Q: What does GGA-PBEsol give for Ni2AuIn3 (Cmmm, no. 65)?
A: The formation energy is -0.21 eV per atom.

Task: estimate the MS2 result for MgHgS2 (I-42d) (remark: doubtful: it includes the strain energy of another functional's geometry).
Answer: formation energy -0.84 eV per atom

Q: What does HSE give for YAl (Pm-3m)?
A: The formation energy is -0.50 eV per atom.

Q: What does GGA-PBEsol give for ZrRuPdGa (F-43m, no. 216)?
A: The formation energy is -0.61 eV per atom.

Q: What does GGA-PBEsol give for Cu3Te2 (P-3m1)?
A: The formation energy is 0.05 eV per atom.

Task: estimate the optB88-vdW result for Ag2GeSe2Te (Imm2) (remark: doubtful: it includes the strain energy of another functional's geometry).
Answer: formation energy -0.10 eV per atom

Task: estimate the BEEF-vdW result for CaAu2Si (R-3m).
Answer: formation energy -0.38 eV per atom

In experiments on Au2Al (phase not stated), the formation enthalpy is -25 kcal/mol (298 K).
Q: What does PET-OMAD-S (machine-learned potential) give for MoSi2-type Au2Al (I4/mmm, no. 139)?
A: The formation energy is -0.35 eV per atom.